| Compound | Space group | measured | Functional | Remark | Energy of formation [eV per atom] |
|---|---|---|---|---|---|
| rhombohedral Nb3Mo3Co7 | No. 160 | - | r2SCAN | - | 0.0 |
| Ta3Si | P42/n | formation enthalpy = -154 kJ/mol (298 K) | r2SCAN | - | -0.5 |
| PbSnSTe | Amm2 | - | PET-OMat-S (machine-learned potential) | doubtful: it includes the strain energy of another functional's geometry | -0.3 |
| zeta′-Au5Sn | - | formation enthalpy = -34.8 kJ/mol (ζ′, hcp) | PW91 | - | 0.0 |